Calculated properties

| Compound | Space group | Functional | Remark | Bulk modulus [GPa] |
|---|---|---|---|---|
| MoRu3Co2 | P-6m2 | GGA-PBEsol | - | 290 |
| RbPbSbCl6 | P312 | GGA-PBEsol | - | 12 |
| orthorhombic ordered YNi4Sn0.5Ge0.5 | Immm | PET-OMat-S (machine-learned potential) | - | 138 |
| Li2HgSnTeSe3 | Cm | PET-OMat-S (machine-learned potential) | - | 29 |
| rhombohedral Fe5Al2 | R-3m | SevenNet-0 (machine-learned potential) | - | 141 |
| monoclinic Sc5YN6 | P2/m | PET-OMAD-S (machine-learned potential) | - | 193 |
| tetragonal ordered Cs0.5K0.5LiTe | P4mm | GGA-PBEsol | - | 17 |
| trigonal InAl2As2Bi | P3m1 | PBEsol+D3 | - | 58 |
| trigonal Al3P2As | P3m1 | GFN1-xTB (tight binding) | - | 69 |
| orthorhombic Ba2Mn2FeCoP4 | C222 | PET-OMat-S (machine-learned potential) | - | 69 |
| Cd2HgSeTe2 | Imm2 | GGA-PBEsol | - | 44 |
| LiFeI4 | I-4 | PET-OMat-S (machine-learned potential) | - | 3 |
| trigonal ordered Cd0.75Hg0.25S0.5Te0.5 | P3m1 | DFT-LDA | - | 52 |
| tetragonal NbPt2 | I4/mmm | HSE | - | 263 |
| tetragonal Ca2MoSeO8 | I-4 | GGA-PBEsol | - | 86 |
| triclinic BiTeH | P-1 | r²SCAN+rVV10 | - | 20 |
| cubic Sr4Ag | Pm-3m | GGA-PBEsol | - | 18 |
| rhombohedral Na2HfSO6 | R-3 | GGA-PBEsol | - | 175 |
| tetragonal NaK2I3 | I4/mmm | DFT-LDA | - | 19 |
| monoclinic NbHgI4 | C2/m | rVV10 | - | 12 |
| hexagonal LuAlCO | P6_3mc | PET-MAD-S 1.6 (machine-learned potential) | - | 162 |
| orthorhombic V2Ag3Au5 | Amm2 | GGA-PBEsol | doubtful | 151 |
| cubic Ti5Rh3 | Im-3m | PET-OMAD-S (machine-learned potential) | - | 167 |
| cubic LiScAuAl | F-43m | rev-vdW-DF2 | - | 95 |
| Ir3Al5 | P2/m | HSE | - | 139 |
| tetragonal Li2AcBS4 | I-42m | GGA-PBEsol | - | 68 |
| tetragonal LaScPt2Zn | I-4m2 | PET-OMAD-S (machine-learned potential) | - | 104 |
| orthorhombic Sc2AlSiGe | Imm2 | PET-OMat-S (machine-learned potential) | - | 91 |
| YScCu2Ga2 | P-3m1 | PET-OMAD-S (machine-learned potential) | - | 87 |
| cubic LiHfIrSn | F-43m | DFT-LDA | - | 168 |
| Al3InSe4 | Pm-3m | GGA-PBEsol | - | 68 |
| monoclinic ordered Sn0.5Ge0.5S0.75Se0.25 | Cm | r²SCAN | doubtful: it relaxed to a cell whose proportions differ from the given one's by over 8% | 31 |